Computed values

Compound, Case, Theory, Remark, lg K for complex formation at 25 °C
conversion of aqueous [Cd(H₂O)₇]²⁺ to [Cd(NO₃)(H₂O)₅]⁺ with uptake of one NO₃⁻ and loss of 2 H₂O, "ligand, in any protonation state: nitrate", r²SCAN-D4/SMD//B3LYP-D4 with no outer waters, the same calculation in ωB97M-V/SMD missed its lab check; the method's mean absolute error on like measurements is 8.8 log units, 3.5